Calculated properties

Q: What does PET-OMat-S (machine-learned potential) give for the (100) surface of NbNi2Si2 (space group I4/mmm) (3.6 Å film)?
A: The surface energy per unit area is 2.18 J m-2.

Task: estimate the LDA result for the (010) face of Ag₃Au (space group C2/m, monoclinic) (4.3 Å slab) (remark: doubtful: it includes the strain energy of another functional's geometry).
Answer: surface energy per unit area 1.64 J m-2

Task: estimate the HSE06 result for the (111) face of Sn₃U (space group Pm3̄m, cubic) (7.9 Å slab) (remark: not the ground state; doubtful: it includes the strain energy of another functional's geometry).
Answer: surface energy per unit area 0.37 J m-2

Q: What does r2SCAN give for the (112̄0) face of MnBaP₂Se₈ (space group P3̄, trigonal) (9.1 Å slab)?
A: The surface energy per unit area is 0.16 J m-2.

Q: What does PBEsol give for the (100) face of GaZnTiHf (space group I4̄m2, tetragonal) (6.2 Å slab)?
A: The surface energy per unit area is 1.84 J m-2.

Q: What does HSE06 give for the (110) face of ordered In₀.₅Al₀.₅P (space group I4̄2d, tetragonal) (4.0 Å slab)?
A: The surface energy per unit area is 0.66 J m-2.

Task: estimate the PBEsol result for the (110) face of Ni₂CoFe₂Mn (space group P4/mmm, tetragonal) (5.2 Å slab).
Answer: surface energy per unit area 2.63 J m-2

Q: What does HSE06 give for the (101̄1) face of Mn₂SrF₆ (space group P3̄1m, trigonal) (10.5 Å slab)?
A: The surface energy per unit area is 0.41 J m-2.

Task: estimate the PBEsol result for the (100) face of ordered Ga₀.₂Al₀.₈P₀.₄As₀.₆ (space group Imm2, orthorhombic) (4.0 Å slab).
Answer: surface energy per unit area 0.69 J m-2

Task: estimate the r2SCAN+SOC result for the (11-20) surface of MgHgZn2S4 (space group R3m) (7.8 Å film) (remark: doubtful: it includes the strain energy of another functional's geometry).
Answer: surface energy per unit area 0.41 J m-2

Q: What does PET-OMAD-S+D3(BJ) (machine-learned potential) give for the (010) surface of InGaBP3 (space group Cm) (7.3 Å film)?
A: The surface energy per unit area is 1.07 J m-2.

Task: estimate the MACE-MPA-0 (machine-learned potential) result for the (110) face of Ru₃Ti₂Y (space group P4/mmm, tetragonal) (8.8 Å slab).
Answer: surface energy per unit area 1.79 J m-2

Q: What does LDA give for the (001) surface of NaScGe2O6 (space group C2/c) (5.3 Å film) (remark: doubtful: it includes the strain energy of another functional's geometry)?
A: The surface energy per unit area is 1.36 J m-2.

Task: estimate the r2SCAN result for the (001) face of titania (space group Pnma, orthorhombic) (9.0 Å slab).
Answer: surface energy per unit area 0.86 J m-2
In experiments on TiO2 (rutile, P42/mnm), the mean surface energy is 2.2 J/m² (calorimetry).

Task: estimate the optB86b-vdW result for the (010) face of NiNbTi (space group Ima2, orthorhombic) (12.1 Å slab) (remark: doubtful: it includes the strain energy of another functional's geometry).
Answer: surface energy per unit area 2.54 J m-2

Q: What does MS1 give for the (110) face of RuMoWV (space group F4̄3m, cubic) (6.5 Å slab) (remark: doubtful: it includes the strain energy of another functional's geometry)?
A: The surface energy per unit area is 3.03 J m-2.